{"compound": "clean (111) surface of silver", "method": "RPBE on r²SCAN+rVV10 geometries", "work function φ [eV]": 4.24}
{"compound": "otherwise H-covered Si(001) with a (2×1) reconstruction", "system": "reaction SiH3* + H* → SiH2* + H2(g) (elimination from an adsorbed fragment; the group's H leaves with the other site's H) at the two atoms of one dimer (Ge-SiH3 and Ge-H), 2.36 nm² cell", "method": "HSE06-D3(BJ)//r²SCAN+rVV10", "remark": "not checked against measurements; a structure isn't fully relaxed; the path's product lies well above the lowest", "E_rxn, adsorbed final state, no desorption [eV]": 2.38, "desorption energy of the gaseous product [eV]": 0.04}